Simulation summary

| crystal | symmetry | case | theory | remark | result |
|---|---|---|---|---|---|
| tetragonal HfTa4Si3 (101) | I4/mcm, tetragonal | t_film = 4.5 Å | PET-OMat-S (machine-learned potential) | - | surface energy per unit area 1.95 J m⁻² |
| rhombohedral Co3PdNi3 | R3, rhombohedral | cadmium substituting for palladium, substituted fraction x = 1/4 | BEEF-vdW | - | density of states within about 0.4 eV of the Fermi energy 1.129 states/eV per atom; spin polarisation of the electronic states near the Fermi level -69.30 %; cell spin magnetic moment 28.13 μ_B; maximum local spin moment 1.759 μ_B |
| Mg5NiZn4 | P4/mmm | (110) surface, 4.5 Å film | r2SCAN meta-GGA | doubtful: the cells may differ in a second way, such as a distortion that only some of them made, so their differences needn't come from the stated change | surface energy per unit area 0.86 J m⁻² |
| tetragonal Zr4IrGa | I422, tetragonal | - | PET-OMAD-S (machine-learned potential) | without LO-TO splitting | highest phonon wavenumber at q = 0 (without LO–TO splitting) 231 cm⁻¹ |
| tetragonal SrH4N2 (110) | I41/amd, tetragonal | t_film = 5.8 Å | rSCAN | - | IP 4.39 eV |
| monoclinic Te2SeSO8 | Cm, monoclinic | - | r2SCAN meta-GGA | - | volume per atom 15.2 Å³ per atom |
| hexagonal RhAl2 | P-62m, hexagonal | palladium substituting for rhodium (site 1 of 2), 16.7% Pd doping | r2SCAN meta-GGA | - | unit cell dimension a 7.117 angstrom; unit-cell edge length c 2.947 angstrom; mean dopant-site bond length (CN = 11) 2.653 angstrom; relative change in mean atomic volume 0.761 % |
| cubic BeZn3S4 | P-43m, cubic | - | HSE06 hybrid DFT | - | longitudinal sound velocity v_l (polycrystalline) 5.988 km s⁻¹; polycrystalline transverse sound velocity 3.295 km s⁻¹; θ_D^el 414.0 K |
| Al6BAs7 | R3m | neutral B vacancy, 56-atom cell, from the pure elements | PET-OMat-S+D3(BJ) (machine-learned potential) | - | defect formation energy 0.37 eV |
| orthorhombic ordered Mg0.2Cd0.4Hg0.4Te (010) | Imm2, orthorhombic | t_film = 4.6 Å | r2SCAN meta-GGA | - | electron affinity 3.65 eV |
| orthorhombic InSn (001) | Pmmn, orthorhombic | t_film = 13.4 Å | DFT (PBEsol) | - | density of states within about 0.2 eV of the Fermi energy 0.407 states/eV per atom |
| Pd6Ag2B | Fm-3m | (111) surface, 9.3 Å film | r2SCAN+SOC | doubtful: it includes the strain energy of another functional's geometry | surface energy per unit area 1.30 J m⁻² |
| tetragonal Ti2FeIr | P4/mmm, tetragonal | - | PET-OMat-S (machine-learned potential) | - | bulk elastic modulus 185 GPa |
| tetragonal Fe8Ga (110) | I4/mmm, tetragonal | t_film = 17.9 Å | BEEF-vdW | doubtful: it includes the strain energy of another functional's geometry | surface energy per unit area 2.58 J m⁻² |
| H6Cu3ZnO6Cl2 | P-3m1 | neutral Zn-on-Cu antisite, 36-atom cell, from the pure elements | vdW-DF2 | doubtful: it includes the strain energy of another functional's geometry | defect formation energy -1.54 eV |
| rhombohedral Ca4Ag3Ge | R-3m, rhombohedral | neutral vacancy on the calcium sublattice (8-fold site), cell size N_atoms = 32 | r2SCAN+SOC | - | density of states within about 0.4 eV of the Fermi energy 0.413 states/eV per atom |